DFT results

At the r²SCAN on r²SCAN+rVV10 geometries level, a vacuum-separated ZrO2 (100) slab containing 8 cation planes and constructed from the tetragonal structure (space group P42/nmc) (indexed on a 3.6 × 3.6 × 5.2 Å cell, 2×1 cell, bare) (remark: not checked against measurements) shows an E(parent bulk) − E(monoclinic P21/c bulk) of 79.8 meV per cation. At the r²SCAN+rVV10 level, a free-standing (001) film of 4 cation layers cut from tetragonal (P42/nmc) HfO2 (indexed on a 3.6 × 3.6 × 5.2 Å cell, bare) (remark: not checked against measurements) shows an E(parent bulk) − E(monoclinic P21/c bulk) of 127.8 meV per cation. According to one-shot HSE06 on r²SCAN+rVV10 orbitals and geometries, a freestanding Hf0.5Zr0.5O2 membrane with (101) faces and 7 cation layers, derived from the polar oIII polymorph (Pca2_1) (polar axis c, Hf and Zr in alternate planes, bare) (remark: not checked against measurements) has an E(parent bulk) − E(monoclinic P21/c bulk) of 66.1 meV per cation.